trigonal Cd<sub>2</sub>Mg<sub>6</sub>S<sub>5</sub>Te<sub>3</sub> in P3m1, -0.5% biaxial strain in the (0001) plane
functional: r2SCAN meta-GGA
volume per atom: 26.9 Å3/atom

tetragonal VMnAl<sub>2</sub> in P4/mmm, +3% biaxial strain in the (001) plane, other dimensions held
functional: DFT (PBEsol)
DOS near E<sub>F</sub> (about ±0.2 eV): 0.763 states/eV per atom
spin polarization near E<sub>F</sub>: -1.59 %
largest local magnetic moment (spin contribution): 2.358 μ_B
MCA energy (positive for easy-axis anisotropy): 0.065 meV atom⁻¹
magnetocrystalline anisotropy constant K (K > 0 for an easy axis): 0.738 MJ/m³
atomic orbital magnetic moment (most magnetic element): 0.026 μ_B